First-principles data

phonons alone in r2SCAN, at 300 K predicts that TiNbGe4 [F222] (spin-orbit: if heavy) has a phonon-limited resistivity at 300 K of 22.97 μΩ cm and a mean free path of electrons at 300 K in r2SCAN, with any correction for spin-orbit coupling of 9.1 nm.
the Boltzmann equation for a metal (on r2SCAN's electron-phonon coupling, with PBEsol's spin-orbit correction) predicts that ordered Ta0.75Nb0.25C [Pm-3m] (spin-orbit: if heavy) has a phonon-limited resistivity at 300 K of 21.29 μΩ cm, a phonon-limited resistivity at 300 K along the best direction in r2SCAN, with any correction for spin-orbit coupling of 21.29 μΩ cm, a ratio of the highest to the lowest resistivity by direction in r2SCAN, with any correction for spin-orbit coupling of 1.00, a mean free path of electrons at 300 K in r2SCAN, with any correction for spin-orbit coupling of 3.5 nm, a Drude lifetime of the electrons at 300 K in r2SCAN, with any correction for spin-orbit coupling of 3.6 fs and a resistivity at 300 K of a square wire 8 nm wide in r2SCAN, with any correction for spin-orbit coupling of 26.0 μΩ cm.
phonons alone in r2SCAN, at 300 K gives Ti2Ge2N5 [P-3m1] (spin-orbit: if heavy) a phonon-limited resistivity at 300 K of 107.85 μΩ cm and a mean free path of electrons at 300 K in r2SCAN, with any correction for spin-orbit coupling of 2.6 nm.
phonons alone in PBEsol, with the spins held in order, at 300 K predicts that Mn3CoB4 [Cmc2_1] has a phonon-limited resistivity at 300 K of 134.44 μΩ cm and a phonon-limited mean free path of electrons at 300 K of 1.8 nm.
phonons alone in r2SCAN, at 300 K gives ScTiB4 [Pmmm] (spin-orbit: if heavy) a phonon-limited resistivity at 300 K of 8.74 μΩ cm and a mean free path of electrons at 300 K in r2SCAN, with any correction for spin-orbit coupling of 16.5 nm.
phonons alone in r2SCAN, at 300 K predicts that CaTi2O4 [Cmcm] (spin-orbit: if heavy) has a phonon-limited resistivity at 300 K of 147.77 μΩ cm and a mean free path of electrons at 300 K of 2.0 nm.
the Boltzmann equation for a metal (on r2SCAN's electron-phonon coupling, with PBEsol's spin-orbit correction) gives Lu3GaN [Pm-3m] (spin-orbit: if heavy) a phonon-limited resistivity at 300 K of 25.59 μΩ cm, a phonon-limited resistivity at 300 K along the best direction in r2SCAN, with any correction for spin-orbit coupling of 25.59 μΩ cm, a ratio of the highest to the lowest resistivity by direction in r2SCAN, with any correction for spin-orbit coupling of 1.00, a mean free path of electrons at 300 K in r2SCAN, with any correction for spin-orbit coupling of 8.4 nm, a Drude lifetime of the electrons at 300 K in r2SCAN, with any correction for spin-orbit coupling of 15.8 fs and a resistivity at 300 K of a square wire 8 nm wide in r2SCAN, with any correction for spin-orbit coupling of 55.0 μΩ cm.
the Boltzmann equation for a metal (on r2SCAN's electron-phonon coupling, with PBEsol's spin-orbit correction) predicts that TaMo3 [Imma] (spin-orbit: if heavy) has a phonon-limited resistivity at 300 K of 5.62 μΩ cm, a phonon-limited resistivity at 300 K along the best direction in r2SCAN, with any correction for spin-orbit coupling of 4.53 μΩ cm, a ratio of the highest to the lowest resistivity by direction in r2SCAN, with any correction for spin-orbit coupling of 1.91, a mean free path of electrons at 300 K in r2SCAN, with any correction for spin-orbit coupling of 20.4 nm, a Drude lifetime of the electrons at 300 K in r2SCAN, with any correction for spin-orbit coupling of 22.1 fs and a resistivity at 300 K of a square wire 8 nm wide in r2SCAN, with any correction for spin-orbit coupling of 14.5 μΩ cm.
phonons alone in PBEsol, with the spins held in order, at 300 K predicts that Fe2Co2NiAl [P-3m1] has a phonon-limited resistivity at 300 K of 6.33 μΩ cm and a phonon-limited mean free path of electrons at 300 K of 21.6 nm.
the Boltzmann equation for a metal (on r2SCAN's electron-phonon coupling, with PBEsol's spin-orbit correction) gives La2SnO [P4/nmm] (spin-orbit: if heavy) a phonon-limited resistivity at 300 K of 97.86 μΩ cm, a phonon-limited resistivity at 300 K along the best direction in r2SCAN, with any correction for spin-orbit coupling of 66.93 μΩ cm, a ratio of the highest to the lowest resistivity by direction in r2SCAN, with any correction for spin-orbit coupling of 19.31, a mean free path of electrons at 300 K of 6.7 nm, a Drude lifetime of the electrons at 300 K in r2SCAN, with any correction for spin-orbit coupling of 15.3 fs and a resistivity at 300 K of a square wire 8 nm wide in r2SCAN, with any correction for spin-orbit coupling of 112.9 μΩ cm.
phonons alone in PBEsol, with the spins held in order, at 300 K gives Fe3Co4Ni8Ga [I4/mmm] a phonon-limited resistivity at 300 K of 3.72 μΩ cm and a phonon-limited mean free path of electrons at 300 K of 43.0 nm.
phonons alone in r2SCAN, at 300 K predicts that Ti3VB6 [Amm2] (spin-orbit: if heavy) has a phonon-limited resistivity at 300 K of 15.66 μΩ cm and a mean free path of electrons at 300 K in r2SCAN, with any correction for spin-orbit coupling of 13.7 nm.